{"compound": "zinc blende ZnS", "system": "(1 1 0) slab, t_film = 5.7 Å", "method": "DFT (PBE)", "calculated smallest direct gap [eV]": 2.529, "observed": "bulk ZnS (zinc blende, F-43m): band gap 3.7 eV"}